Crystal	Space group	Theory	Excess enthalpy over a mechanical mixture of C2221 In$_{2}$Ga$_{2}$AlSb$_{5}$ and C2221 In$_{2}$B$_{2}$AlSb$_{5}$ [meV per atom]
monoclinic Al$_{2}$BGa$_{3}$In$_{4}$Sb$_{10}$	C2, monoclinic	DFT-PBEsol	1.317